1. amorphous In-Ga oxide (In:Ga = 1:5), O atom (bonded to 1 In and 2 Ga; 3.62 Å from the defect) at interstitial H (charge +1; as a hydroxyl; nearest metals Ga at 2.3 Å, Ga at 2.4 Å, Ga at 2.5 Å, In at 3.1 Å and In at 3.2 Å): LAK on r²SCAN geometries (remark: such values missed their lab check; a learned potential made the glass) C_Q(¹⁷O) 5.25 MHz